[DFT (PBEsol)] titanium aluminum silicide TiAl2Si (Cmcm, No. 63): heat of formation = -0.32 eV/atom
[r2SCAN meta-GGA] strontium niobium oxide SrNbO3 (R-3c, No. 167): heat of formation = -3.14 eV/atom
[r2SCAN meta-GGA] Ba8SbP3 (Amm2): heat of formation = -0.97 eV/atom
[DFT (PBEsol)] Sc3Ga (I4/mmm): heat of formation = -0.30 eV/atom